According to TASK, interstitial H near the interface of Si3N4 on the polar faces of Al0.25Ga0.75N (3.6 Å into the Al0.25Ga0.75N from interface 1, the metal face, (0001), of Al0.25Ga0.75N against Si3N4, bonded to 1 N at charge +1, bonded to 1 Al + 2 Ga at charge -1) (remark: one site in one model; shallow levels aren't counted; its depth differs with its charge) has a stable charge with the Fermi level at the VBM of Al0.25Ga0.75N of 1 e and a stable charge with the Fermi level at the CBM of Al0.25Ga0.75N of -1 e.
At the TASK level, nitrogen vacancy near the Al2O3/Al0.25Ga0.75N(0001) interface (1.5 Å into the Al0.25Ga0.75N from interface 1, the Ga face, (0001), of Al0.25Ga0.75N against Al2O3, at a site bonded to 1 Al + 3 Ga) (remark: one site in one model; shallow levels aren't counted; the defect moves or rebonds away from this site) shows a stable charge with the Fermi level at the VBM of Al0.25Ga0.75N of 3 e and a stable charge with the Fermi level at the CBM of Al0.25Ga0.75N of -1 e.